Simulation summary

α-cristobalite SiO₂(101) with a single-silanol density of 4.9 nm⁻², band of the O-H stretch of hydrogen-bonded OH bonded to Si (the 3rd highest in wavenumber of 3 such; one mode per cell) at the reacting site after the step O-H* + Si(nPr)(OMe)3 → O-Si(OMe)3* + C3H8, 1.6 nm² cell by rev-vdW-DF2 (remark: the product may have lower forms) → average length of the stretching bonds 0.996 Å